{"compound": "MgTi2O4", "space_group": "#88", "method": "r2SCAN+U", "298 K rms displacement ⟨u_c²⟩^(1/2) of magnesium atoms [Å]": 0.074, "Mg RMS displacement ⊥ c at 298 K [Å]": 0.071, "298 K rms displacement ⟨u_c²⟩^(1/2) of titanium atoms [Å]": 0.066, "Ti RMS displacement ⊥ c at 298 K [Å]": 0.064, "298 K rms displacement ⟨u_c²⟩^(1/2) of oxygen atoms [Å]": 0.074, "O RMS displacement ⊥ c at 298 K [Å]": 0.071}
{"compound": "LaMg2AuSn", "space_group": "#107", "method": "DFT-r2SCAN", "plasma frequency along the a axis [eV]": 3.8, "plasma frequency ωp along c [eV]": 2.7}
{"compound": "Zn2SnSiN4", "space_group": "Pmn21", "system": "electrons", "method": "HSE06+SOC", "S (900 K, doping 1e+18 cm⁻³) [uV/K]": -461, "S (900 K, doping 1e+19 cm⁻³) [uV/K]": -267, "S (900 K, doping 1e+20 cm⁻³) [uV/K]": -105}
{"compound": "strontium monoxide", "space_group": "#221", "observed": "SrO (Fm-3m): zone-centre LO phonon = 472 cm⁻¹", "method": "DFT-r2SCAN", "largest ωLO among the polar modes [cm^-1]": 461}